DFT results

r²SCAN+U run on MnPtTeO6 (#163), at 600 K finished: third-order anharmonic force in classically sampled thermal configurations as a percent of the harmonic force = 17, four-phonon percentage of the total scattering rate of heat-carrying phonons = 8, percentage of lattice thermal conductivity from wave-like tunnelling = 6
r2SCAN run on B1 AlN finished: Al RMS displacement per axis at 0 K = 0.042 Å, N RMS displacement per axis at 0 K = 0.047 Å